DFT results

A Zn atom (neighbours O at 1.88, 1.90 and 1.95 Å; nearest metal Zn at 3.07 Å; 2.02 Å from the defect) at an O vacancy (charge +1; the missing O was bonded to 1 Ga and 2 Zn; nearest metals Ga at 1.6 Å, Zn at 2.0 Å, Zn at 2.4 Å, Ga at 2.7 Å and Ga at 2.7 Å) in a-InGaZnO₄ obtained at a quenching rate of 270 K ps⁻¹ was studied in DFT-r2SCAN (remark: not checked against measurements; a learned potential made the glass; the isotropic part lacks core polarization; this form is never the stable one in HSE06), where its Fermi contact term a_iso for ⁶⁷Zn equals 8.0 MHz, its ⁶⁷Zn HFC tensor principal value of least magnitude equals 3.3 MHz, its intermediate-magnitude principal value of the ⁶⁷Zn hyperfine tensor equals 5.1 MHz and its ⁶⁷Zn hyperfine principal value (largest in magnitude) equals 15.5 MHz.